First-principles data

* (110)-oriented silicon with hydrogen surface termination outside the reaction site, band of the bend of SiH bonded to Si (mixed with the bend of SiH bonded to three Si; one mode per cell) at the reacting site after the step SiH3* → SiH* + H2(g) (at two bonded surface atoms (Si-SiH3 and Si-H)), 1.3 nm² surface cell: PBEsol (remark: not checked against measurements; the product may have lower forms) infrared intensity I<sub>⊥</sub> (per cell, field perpendicular to the surface plane) 0.0 km/mol